Simulation summary

* H₂ adsorbed on the (0001) surface of ruthenium precovered with 1.9 cod per nm², 1.59 nm² cell, cod: 1,5-cyclooctadiene: optB88-vdW//rev-vdW-DF2 (remark: the same calculation in rev-vdW-DF2 missed its lab check on clean surfaces; an adsorbed state may be short-lived; only a state on top of the layer, and a chemisorbed one may have been missed) adsorption energy (negative if bound) 0.09 eV
* MoCl4 adsorbed on Mo(321) precovered with 7.2 CH3 per nm², 1.11 nm² cell: optB88-vdW//rev-vdW-DF2 (remark: the same calculation in rev-vdW-DF2 missed its lab check on clean surfaces; the layer rearranges into a higher form than its reference, and a lower one may exist; an adsorbed state may be short-lived; the search may have missed a lower arrangement of the layer) adsorption energy (negative if bound) -3.05 eV
* Cu(P(CH3)3)(acac) adsorbed on Al-terminated θ-CuAl2(001) precovered with 1.6 acac per nm², 1.83 nm² cell, acac: acetylacetonate: r2SCAN+rVV10//rev-vdW-DF2 (remark: the same calculation in rev-vdW-DF2 missed its lab check on clean surfaces; the surface itself rearranges; an adsorbed state may be short-lived; it may split as it lands) adsorption energy (negative if bound) -3.98 eV
* C₂H₄ adsorbed on the Rh (100) facet: optB88-vdW//rev-vdW-DF2 (remark: the same calculation in rev-vdW-DF2 missed its lab check) adsorption energy (negative if bound) -1.40 eV, formation energy (against CH4(g) and H2(g)) 0.92 eV
* octafluorocyclobutane adsorbed on Si(100)-(2×1), with one NH2 and one H on each dimer, and every NH2 on the same side of the row, non-dissociative adsorption, θ = 0.85 nm⁻²: ωB97M-V//r2SCAN+rVV10 (remark: not checked against measurements) adsorption energy (negative if bound) -0.36 eV
* cyclo[C(CH₂)CHCHCHCH] adsorbed on the (211) face of Ir carrying an O precoverage of 3.7 per nm², lateral cell area: 1.09 nm²: RPBE//rev-vdW-DF2 (remark: the same calculation in rev-vdW-DF2 missed its lab check on clean surfaces) adsorption energy (negative if bound) -1.47 eV, change in adsorption energy from the clean surface (positive if weaker) 0.99 eV